DFT results

r2SCAN+rVV10 run on SrCuPuSe3 (space group Cmcm, orthorhombic) finished: volume per atom = 25 Å³/atom
DFT (r2SCAN) run on PdPt4Zn2 (space group R-3m, rhombohedral) finished: unscreened plasma frequency = 6.43 eV, rms electron group velocity at E_F = 6.51 ×10⁵ m/s, ρλ = 8.51 ×10⁻¹⁶ Ω m², ω_p,min = 3.41 eV, ω_p,max = 7.50 eV, ρ × λ (best axis) = 6.26 ×10⁻¹⁶ Ω m²